{"compound": "solid Pd(C9H12F6NO2)2 (C9H12F6NO2 has SMILES COCCN=C(C)CC([O-])(C(F)(F)F)C(F)(F)F)", "system": "molecular crystal, space group P-1, 1 formula unit per primitive cell", "method": "r2SCAN-D4//rev-vdW-DF2", "remark": "the same calculation in rev-vdW-DF2 missed its lab check on differences between like compounds; melting and decomposition are ignored; this method overstates metal-organics' vapor pressures, on average over tenfold", "common logarithm of the equilibrium vapor pressure in Pa at 25 °C": -6.6, "common logarithm of the equilibrium vapor pressure in Pa at 175 °C": 1.9, "common logarithm of the equilibrium vapor pressure in Pa at 225 °C": 3.6, "common logarithm of the equilibrium vapor pressure in Pa at 275 °C": 5.0, "T_sub at a vapor pressure of 1 Torr [K]": 453}